DFT results

Compound  Case  Theory  Remark  Charge state with the lowest formation energy at every Fermi level in the Si0.5Ge0.5 gap [e]
interstitial O atom close to the interface of HfO2/SiO2 with Si0.5Ge0.5(001) pseudomorphically strained to Si  6.7 Å into the Si0.5Ge0.5 from interface 1, the upper (001) face of Si0.5Ge0.5 against SiO2, bonded to 2 Si at charge 0  HSE  one site in one model; shallow levels aren't counted  0.00